## Ag4Cd2SnGeS8 (space group Pm)
BEEF-vdW results
hole effective mass mh* harmonically averaged over directions: 0.393 m₀

## trinickel aluminide (space group I4/mmm)
HSE03 results
longitudinal sound velocity vl (polycrystalline): 6.081 km/s
aggregate shear-wave velocity VS: 2.992 km/s
Debye temperature from elastic constants: 449.3 K
lab value: Ni3Al (Pm-3m): Debye temperature = 438 K (single crystal, from elastic constants, from elastic moduli, Leibfried method)

## In2Ga2SSe5 (space group P-3m1)
BEEF-vdW results
softest optical mode frequency at q = 0 (negative if unstable): -141.5 cm-1

## Pb4HgSeTe4 (space group I4mm)
PET-OMAD-S (machine-learned potential) results
cell volume per atom: 31.3 Å^3/atom

## LiAgPb2Cl6 (space group R3)
DFT-LDA results
ΔHf: -1.27 eV atom⁻¹

## BaRhSeO6 (space group P312)
optPBE-vdW results
ΔHf: -1.44 eV atom⁻¹

## Y4Co4InGa (space group C2), FM
DFT (PBEsol) results
ΔHf: -0.38 eV atom⁻¹

## iron mononitride (space group I4/mmm)
DFT-LDA results
remark: doubtful: it includes the strain energy of another functional's geometry
ΔHf: -0.09 eV atom⁻¹

## Pt2HgSn4 (space group R-3m)
OFR2 results
electronic DOS in a window of about ±0.2 eV centered on the Fermi energy: 0.340 states/eV per atom

## PbZrN2 (space group R-3m)
DFT (PBEsol) results
elastic constant C33: 319.1 GPa
elastic constant C44: 77.60 GPa
Poisson's ratio νH in the Hill approximation: 0.246
longitudinal sound velocity vl (polycrystalline): 5.571 km/s
aggregate shear-wave velocity VS: 3.234 km/s
Debye temperature from elastic constants: 438.2 K

## Cu2ScAlSe4 (space group Aem2)
PET-OMAD-S (machine-learned potential) results
ΔHf: -0.74 eV atom⁻¹

## GeFBr (space group P2_1/m), cell parameters taken from SnFBr
TASK results
calculated Eg (direct): 4.478 eV